formula	space group	case	theory	remark	result
HfZrO4	P21	Ti on Hf's site, an ordered alloy	HSE	less sure for a partly filled d or f shell; the carriers may be the host's own; a charge may not be stable; the host's gap may be too narrow; this method missed its lab check	transition level above valence band (+2/0) 1.01 eV; transition level below conduction band (+2/0) 4.74 eV
bare Ru(0001)	-	reaction HfCl4 → HfCl3* + Cl* at a full inhibitor layer of benzenethiol (bound by PhSH → C6H5* + S* + ½ H2; 1.9 per nm²), less one molecule per cell,, 1.57 nm² cell, gas at 10 Pa	transition-state theory on rev-vdW-DF2//r2SCAN+rVV10	not checked against measurements; with estimated vibrations	Arrhenius activation energy of the reaction from the adsorbed state (250 °C) 0.24 eV; log10 of the rate constant of the reaction from the adsorbed state in s⁻¹ (250 °C) 10.8; log10 of the reverse rate constant in s⁻¹ (250 °C) 9.2; log10 of the forward rate per site in s⁻¹, ignoring the reverse reaction (250 °C) 4.1
Si-Ge bond oxidation in an aqueous medium with Cl2 as the oxidizing agent (SiGe represented by a Si(GeH3)(OH)2-GeH3 cluster)	-	oxidation by a one-step mechanism, 1 mol dm⁻³ etchant, 3 explicit water molecules added	ωB97M-V/SMD//B3LYP-D4	this method missed its lab check	electronic energy of the reactant complex relative to the separated reactants -47.0 kJ/mol; electronic energy of the transition state relative to the separated reactants (Si-Cl forms, Ge-Cl forms, Si-Ge breaks and Cl-Cl breaks) 11.9 kJ/mol; electronic energy of the product complex relative to the separated reactants -438.2 kJ/mol
hydroxylated monoclinic ZrO2(-111) with 4.5 bridging OH nm⁻²	-	reaction O-H* + MoO2Cl2 → O-MoO2Cl* + HCl at a full inhibitor layer of trimethoxy(propyl)silane (bound by Si(nPr)(OMe)3 + H* → SiC5H13O2* + CH4O; 2.3 per nm²), less one molecule per cell,, 10 Pa gas pressure, 1.33 nm² cell	transition-state theory on rev-vdW-DF2//r2SCAN+rVV10	not checked against measurements; an unconfirmed saddle; with estimated vibrations	log10 of the net rate per site in s⁻¹, ignoring competing reactions (250 °C) 4.2; log10 of the net rate per site in s⁻¹, ignoring competing reactions (400 °C) 4.2; log10 of the net rate per site in s⁻¹, ignoring competing reactions (550 °C) 4.1
aqueous [Fe(CN)5(H2O)]³⁻	-	octahedral, singlet, ligand bound by 5 C; ligand, in any protonation state: cyanide	ωB97M-V/SMD//B3LYP-D4 with no outer waters	a species may have a lower form	intrinsic atomic orbital charge on Fe 0.66 e; mean intrinsic atomic orbital charge per CN ligand -0.76 e; intrinsic atomic orbital charge on the water ligand 0.12 e; intrinsic atomic orbital charge on the most positive H 0.422 e
trimethyl(pyrrolidino)silane adsorbed on amorphous SiO2 with 4.1 Si-CH3 per nm²	-	coverage 0.69 per nm², intact	r2SCAN+rVV10	not checked against measurements; one small patch, and a learned potential made the glass	adsorption energy (negative if bound) -0.66 eV
a-Si3N4 with 4.3 NH2/nm² and 4.3 NH/nm²	-	reaction N-H* + SiHCl3 → N-SiCl3* + H2, simulation cell cross-section 1.16 nm²	HSE06-D3(BJ)//r2SCAN+rVV10	r2SCAN+rVV10 missed its lab check on barriers; includes a surface proton's move; its edge-sharing tetrahedra may be unusually reactive; one patch of a glass that a learned potential made; other bonds change too; the slab has a lower form	activation barrier (from the adsorbed state) 0.99 eV
reaction Ti(CH3)Cl3(g) + 21/4 SiH3Cl(g) → TiSi2(s) + SiCl3CH3(g) + 3/4 SiHCl3(g) + 3/2 SiCl2(g) + 15/2 H2(g)	-	-	CCSD(T) with measured sublimation enthalpies and rev-vdW-DF2's formation energy of the solid	-	reaction enthalpy at 298 K -0.01 eV
(001)-oriented ferroelectric PbTiO3 film (P4mm) sandwiched between short-circuited iridium-terminated IrAl(001) electrodes	-	17-cation-layer film, TiO2 termination, CsCl-structured IrAl strained to the film lattice, abrupt monodomain model	PBEsol on r2SCAN+rVV10 geometries	not checked against measurements; the electrode is strained by up to 8.3%; carriers spilled into the film in r2SCAN+rVV10, so barriers and fields reflect a pinned band edge, not the interface	out-of-plane electric field in the film (negative if it opposes the polarization) -2.4 MV/cm
ion-pair production in the gas phase (e + PCl2(NCO) → PCl(NCO)⁺ + Cl⁻ + e)	-	-	r2SCAN-D4//ωB97X-D3(BJ)	not checked against measurements	thermochemical threshold energy at 0 K 7.97 eV
gaseous NiH(dmap)⁺	-	doublet, cation of: (1-dimethylamino-2-propoxo)hydridonickel	ωB97X-D3(BJ)	-	Hirshfeld charge on the Ni atom 0.47 e; Hirshfeld charge on the lone H on the central Ni -0.03 e; Hirshfeld charge on the 1-dimethylamino-2-propoxo ligand 0.56 e; Hirshfeld spin population on the Ni atom 0.69; Hirshfeld spin population on the lone H on the central Ni -0.03; Hirshfeld spin population on the 1-dimethylamino-2-propoxo ligand 0.34
decomposition of adsorbed Al(CH3CH(CH3)O)(C2H5)2 to adsorbed Al(C2H5)2 and CH3CH(CH3)O on aluminum-terminated Al3Ti(110)	-	-	harmonic transition-state theory on r2SCAN+rVV10//rev-vdW-DF2	the same calculation in rev-vdW-DF2 missed its lab check on barriers; only an estimate, as no saddle converged; a reactant or product has no intact minimum	log10 of the backward rate constant in s⁻¹ (300 °C, per site at unit coverages) 8.4